First-principles data

[DFT-HSE06] K2PtAs2S6 (P-3): computed bandgap energy = 1.56 eV
[DFT-PBEsol] Ba2HfSnO6 (Fm-3m), window: 700 1400: frequency of the most intense Raman mode in the 700–1400 cm⁻¹ range = 777 cm⁻¹, Raman efficiency of the most intense line between 700 and 1400 cm⁻¹ = 59.3 10⁻⁹ per cm and steradian, Raman efficiency summed over all non-longitudinal modes between 700 and 1400 cm⁻¹ = 59.3 10⁻⁹ per cm and steradian, peak area of the strongest Raman mode in the 700–1400 cm⁻¹ region normalized to the area of the entire spectrum = 47 %, maximum zone-center phonon frequency without the nonanalytic correction = 777 cm⁻¹
[r2SCAN+rVV10] Hf3InC2 (P63/mmc): ΔE_f = -0.96 eV per atom
[r2SCAN+rVV10] KCu2NbS4 (P2): magnetic moment per atom = 0.00 Bohr magnetons per atom
[r2SCAN+rVV10] Zr2HS3Br3 (Cm): computed bandgap energy = 2.53 eV
[DFT-PBE] Sr3Ir4Sb4 (I-43m): cell volume per atom = 25.1 Å³ per atom
[r2SCAN+rVV10] Tl4SrV2O8 (P21): ΔE_f = -2.09 eV per atom
[DFT-r2SCAN] Ca2Ge2Bi (P4/mbm): magnetic moment per atom = 0.00 Bohr magnetons per atom
[DFT-r2SCAN] Zn(HSO4)2 (P21/c): crystal density = 2.97 g/cc, energy above the lowest-energy combination of other phases = -6 meV atom⁻¹, E_coh = 4.05 eV per atom
[r2SCAN+rVV10 with independent particles and HSE06's gap] Mg2ZnBN3 (Pmmm): ε_∞ (IPA) = 3.99, polarization anisotropy of the absorption onset = 1.38 eV, maximum theoretical power conversion efficiency (PCE) of a solar absorber layer 500 nm thick = 4.0 %, abs. coeff. (589 nm) = 0.00 per μm
[DFT-r2SCAN] KZnAs (P-6m2), temperature: 300, grain: 50: lattice thermal conductivity along the most conductive direction at 300 K (BTE, r2SCAN) = 5.31 W/m-K, average lattice thermal conductivity κ_L at 300 K without isotope scattering (Boltzmann transport equation, r2SCAN) = 4.10 W/m-K, 4-phonon to total scattering rate ratio for heat-carrying modes (phonon BTE, r2SCAN, 300 K) = 15 %, r2SCAN BTE mean free path Λ_50 at 50% thermal conductivity accumulation at 300 K = 23.6 nm, bulk-normalised phonon thermal conductivity κ_ph/κ_ph,bulk at grain size d = 50 nm and T = 300 K (r2SCAN) = 62 %
[a constant relaxation time in r2SCAN with spin-orbit coupling] RbCuTe (Pmma): Seebeck coefficient at 600 K and an electron concentration of 10²⁰ cm⁻³ in the constant relaxation time approximation = -122 uV/K, Seebeck coefficient at 600 K and a hole concentration of 10²⁰ cm⁻³ in the constant relaxation time approximation = 248 uV/K
[at 0 K, PBEsol] WB2O6 (Cm): largest clamped electro-optic coefficient = 17.63 pm/V, largest product of refractive index cubed and clamped Pockels coefficient = 90.8 pm/V, max. n³r^S/ε (ε parallel to the field) = 16.22 pm/V
[DFT-HSE06] ordered K1.5Na0.5AuP (P21/m): computed direct band gap = 1.34 eV
[r2SCAN+rVV10] chalcopyrite CdSiAs2 (I-42d): cell volume per atom = 23.7 Å³ per atom
[DFT-r2SCAN] Nd2Ti3O9 (C2/c) (remark: 4f moments left out): magnetic moment per atom = 0.00 Bohr magnetons per atom